Calculated properties

## clean (10-10)-oriented GaN surface, surface Ga atom (bonded to 3 N, and to F of the adsorbate; 0.1 Å above the adsorbate-free surface's top heavy atom) beside reacted NF3 (split into N2 (with N from the slab, on Ga) and 3 × F (on Ga)), adsorbed at an areal density of 1.01/nm²
r2SCAN on r2SCAN+rVV10 geometries results
remark: other products may be lower
Bader charge of Ga (ground state): 1.73 e
Bader charge of Ga (with the core hole, counting its charge): 2.08 e